Simulation summary

V5O6 (R-3, #148) by r2SCAN+U -> magnetization M 0.00 μB per atom
Li2VMo3N6 (P6_322, #182) by r2SCAN -> magnetization M 0.09 μB per atom
SrMgPF (Cmcm) by r2SCAN -> magnetization M 0.00 μB per atom
NbRuWTe6 (Cm) by r2SCAN+rVV10 -> magnetization M 0.00 μB per atom
Cr4MnFe2 (I4/mmm, #139) by r2SCAN -> magnetization M 0.00 μB per atom
InVO4 (Pnc2) by r2SCAN -> magnetization M 0.00 μB per atom
Cu3Zn2O5 (P-4m2) by r2SCAN -> magnetization M 0.00 μB per atom
PdTiS2 (C2/m) by r2SCAN+rVV10 (remark: the magnetic order is undecided) -> magnetization M 0.02 μB per atom